Computed values

Formula, Space group, Case, Theory, Result
Y₆WO₁₂, No. 148, -1.2% uniaxial deformation along [0001], DFT-HSE06, lowest optical phonon at the zone centre (negative if imaginary) 111.6 cm⁻¹
Sc2GaAl2N5, R3m, -, r²SCAN+D3(BJ), hole mass (harmonic mean over directions) 0.730 m_e